Calculated properties

P6<sub>3</sub>/mmc AlTi<sub>4</sub>N<sub>3</sub>(0001)/Pnma Sb<sub>2</sub>Se<sub>3</sub>(101) by r²SCAN+rVV10 with HSE06 band edges (remark: this method failed a lab check: a barrier's change between two metals on one substrate) => n-type Schottky barrier height 0.828 eV, p-type Schottky barrier height 0.513 eV